Calculated properties

With LDA, we obtain for TaWIr$_{10}$ (space group C2/m) (remark: doubtful: it includes the strain energy of another functional's geometry) a ΔE$_{f}$ of -0.32 eV/atom.